DFT results

PBEsol ΔSCF on r2SCAN geometries predicts that an oxygen monovacancy in alpha-aluminum(III) oxide (charge 0, atom: Al with 5 O at 1.87 to 2.05 Å, 1.8 Å from the defect) (remark: such values missed their lab check, which had only other elements) has a core-level Al 2p binding-energy shift (relative to the perfect crystal) of -0.45 eV.
PBEsol ΔSCF on r2SCAN geometries gives a vacancy of Al next to a vacancy of N in wurtzite AlN (P63mc) (charge 0, atom: Al with 3 N at 1.80 to 1.82 Å, 2.3 Å from the defect) (remark: such values missed their lab check, which had only other elements; less sure, as charge may have moved towards the hole) a core-level Al 2p binding-energy shift (relative to the perfect crystal) of 0.95 eV.